With DFT-HSE06, we obtain for F7KVZr in Pnna a calculated band gap of 3.43 eV.

Calculations on GeRu2Zr in Fm-3m with DFT-HSE06 yield a calculated band gap of 0.64 eV.

With DFT-HSE06, we obtain for MgMnO2 in Pmmn a calculated band gap of 3.63 eV.

With DFT-r2SCAN, we obtain for GaPt12Y3 in P4/mmm a calculated band gap of 0.00 eV.

Calculations on Cs3Np2O9Sr in P3m1 with r²SCAN+U yield a calculated band gap of 1.45 eV.

With DFT-HSE06, we obtain for CaTe4Y2 in P2/m a calculated band gap of 1.22 eV.

With DFT-HSE06, we obtain for Ag2Br6LiRh in R3 a calculated band gap of 2.28 eV.

With DFT-HSE06, we obtain for CeH2CP2O6 in C2/m a calculated band gap of 3.04 eV.

With DFT-r2SCAN, we obtain for Ba2Ag3Sn5 in P-4m2 a calculated band gap of 0.00 eV.

Calculations on C12H8AgN2O4 in P21/c with DFT-HSE06 yield a calculated band gap of 2.29 eV.

Calculations on AgZnF3 in Cmcm with DFT-HSE06 yield a calculated band gap of 3.53 eV.

Calculations on BaO6PoTi in P-31c with DFT-r2SCAN yield a calculated band gap of 1.81 eV.